amorphous MgAl2O4, reaction Al-O + HF → Al-F + H-O of one molecule with one Al-O bond, at one 1.84 Å bond picked for a low transition state, with the attacked Al bonded to 5 O, and the leaving O to 2 Al and 1 Mg at angles of 94° and 141° to the bond, at the transition state by r2SCAN+rVV10 (remark: a learned potential made the glass; the attacked bond doesn't fully break) => Bader charge of the attacked Al 2.49 e, Bader charge of the leaving O -1.63 e, Bader charge of the molecule's F -0.83 e, Bader charge of the transferred H 0.76 e
amorphous phase of Al3O3N, reaction Al-O + NH3 → Al-NH2 + H-O of one molecule with one Al-O bond, at one 1.98 Å bond picked as typical, with the attacked Al bonded to 3 O and 2 N, and the leaving O to 3 Al at angles of 88° and 123° to the bond, at the transition state by r2SCAN+rVV10 (remark: a learned potential made the glass; other bonds change too) => Bader charge of the attacked Al 2.46 e, Bader charge of the leaving O -1.60 e, Bader charge of the molecule's N -1.68 e, Bader charge of the transferred H 0.58 e